Simulation summary

Nb3Ge [Pm-3m] was studied in SCAN, where its density of states within about 0.2 eV of the Fermi energy equals 0.858 states/eV per atom. TiMo2WTe8 [Pmm2] was studied in rev-vdW-DF2, where its density of states within about 0.4 eV of the Fermi energy equals 0.416 states/eV per atom. Within PBE, Ti2NbVSi4 [Pmmm] (+3% biaxial strain in the (001) plane) is found to have a density of states within about 0.2 eV of the Fermi energy of 0.613 states/eV per atom, an E_strain of 12.70 meV/atom and a ⟨σ∥⟩ (tension positive) of 4.609 GPa. Within PBEsol, NbMn2 Laves phase is found to have a mass density of 8.845 g/cm³, a mean distance to the closest neighbouring atom of 2.479 angstrom, an a of 4.752 angstrom, a cell parameter along the c axis of 7.788 angstrom and a mean distance d_avg of the 16 nearest atoms from the Nb site of 2.817 angstrom. Measurements on it find a = 4.891, c = 7.969 Å (MgZn2 type (C14)). Within PBE, TiSnS4 [I-4m2] (at 1.5 GPa) is found to have an a of 4.906 angstrom, a cell parameter along the c axis of 11.90 angstrom, a mass density of 3.419 g/cm³, a mean distance to the closest neighbouring atom of 2.434 angstrom, a shortest S nearest-neighbour distance of 2.364 angstrom and a maximum distance from S to its first-shell neighbors of 2.528 angstrom. HfNb3O8 [C222] was studied in PBEsol, where its atomic volume equals 12.2 A^3/atom. Within PBE, HfZrMo2O8 [P2/m] is found to have an electron effective mass m* of 0.88 m₀. rock-salt CdTe (-2.25% strain along the [110] axis, no transverse cell relaxation) was studied in r2SCAN, where its density of states within about 0.2 eV of the Fermi energy equals 0.332 states/eV per atom, its mean Fermi velocity ⟨vF⟩ equals 5.217 10⁵ m/s, its E_strain equals 4.189 meV/atom and its uniaxial stress (tension positive) equals -1.966 GPa.